Calculated properties

We ran HSE06 on n = 3 Ruddlesden–Popper Ti₃Sr₄O₁₀ and found that its calculated Eg^dir is 3.72 eV.
When SnGa₂Te (I4̄2d, tetragonal) is calculated with HSE06, the calculated Eg^dir is 0.60 eV and the calculated Eg (with SOC) is 0.40 eV.
When HgNaF₃ (Pnma, orthorhombic) is calculated with HSE06, the calculated Eg^dir is 2.89 eV.
When Na4SnO4 (P-1) is calculated with r2SCAN, the calculated Eg^dir is 2.75 eV.
We ran r2SCAN on TiCaGeO₅ (C2/c, monoclinic) and found that its calculated Eg^dir is 3.34 eV.
We ran HSE06 on cubic zinc telluride and found that its calculated Eg^dir is 2.15 eV, its calculated Eg (with SOC) is 1.85 eV, its density is 5.52 g/cm3 and its energy relative to the most stable decomposition products is -417 meV atom⁻¹. In the lab, it shows a band gap of 2.25 eV (zinc blende), a band gap of 2.28 eV (zincblende, 300 K) and a density of 5.51 g/cm³ (300 K).
We ran HSE06 on CuCdGaS3 (Cm) and found that its calculated Eg^dir is 1.41 eV, its calculated Eg (with SOC) is 1.41 eV, its density is 4.51 g/cm3 and its energy relative to the most stable decomposition products is 29 meV atom⁻¹.
When SrGe₄O₉ (P321, trigonal) is calculated with HSE06, the calculated Eg^dir is 5.22 eV, the density is 4.84 g/cm3 and the energy relative to the most stable decomposition products is -18 meV atom⁻¹.
We ran HSE06 on Ag2CdSiSe3S (Pmn21) and found that its calculated Eg^dir is 1.76 eV.
We ran r2SCAN+rVV10 on BiTeS (C2/m) and found that its calculated Eg^dir is 0.30 eV and its calculated Eg (with SOC) is 0.13 eV.
When BeZn₂CaO₄ (I4̄2m, tetragonal) is calculated with r2SCAN, the calculated Eg^dir is 2.76 eV.
We ran HSE06 on spinel Sc₂MgTe₄ and found that its calculated Eg^dir is 1.13 eV.